Computed values

compound & symmetry & method & remark & E_mix (ref. KZn₄AsO₃ and KMg₄AsO₃, both P-6m2) [meV/atom] \\
\hline
orthorhombic Zn₂Mg₂KAsO₃ & Amm2, no. 38 & SevenNet-0 (machine-learned potential) & doubtful: the cell and its end members may not have kept one structure & -33.39 \\